DFT results

La4NiAg (F-43m), (111) surface, another cut, no spin / r2SCAN meta-GGA / E_surf 0.88 J/m2
MgPtGa2 (Cmcm), (010) surface / r2SCAN meta-GGA / E_surf 1.11 J/m2
Bi3 Pd1(310) surface (Im3̄, cubic) / r2SCAN meta-GGA / E_surf 0.54 J/m2
H1 Hf4 N4 Ta1(130) surface (I4/m, tetragonal) / DFT (PBEsol) / E_surf 1.84 J/m2
Ag1 Ba3 F1 O6 W1(001) surface (P2₁, monoclinic), another termination / r2SCAN meta-GGA / E_surf 0.51 J/m2
B1 Ni10 Pd6(100) surface (Im3̄m, cubic) / r2SCAN meta-GGA / E_surf 1.89 J/m2
WB₃ (tungsten triboride) (P6₃/mmc, hexagonal), (101̄3) facet / r2SCAN meta-GGA / E_surf 3.16 J/m2
As2 Be1 Ga2 Te2 Zn1(120) surface (P2, monoclinic) / r2SCAN meta-GGA / E_surf 0.54 J/m2
ZnTiO₃ (zinc metatitanate) (C2/m, monoclinic), (010) facet / r2SCAN meta-GGA / E_surf 0.92 J/m2
LaSb (P63/mmc), (0001) surface / r2SCAN+rVV10 / E_surf 0.59 J/m2
Cu16Mg8RuSi7Se24S8 (Cm), (11-1) surface / r2SCAN meta-GGA / E_surf 0.53 J/m2
Be2 N4 Si1 Sn1(230) surface (Pc, monoclinic) / r2SCAN meta-GGA (remark: may be polar) / E_surf 2.00 J/m2
Co1 Ga1 Nb4(100) surface (P4/mcc, tetragonal), spin-restricted / r2SCAN meta-GGA / E_surf 2.46 J/m2
half-Heusler zirconium nickel stannide(331) surface (F4̄3m, cubic), spin-restricted / r2SCAN meta-GGA (remark: may be polar) / E_surf 2.08 J/m2
Hf6 N1(001) surface (Pmma, orthorhombic) / r2SCAN meta-GGA / E_surf 2.07 J/m2
Al1 Co1 La1 O6 Y1(111) surface (Pc, monoclinic), spin-restricted / r2SCAN meta-GGA / E_surf 1.58 J/m2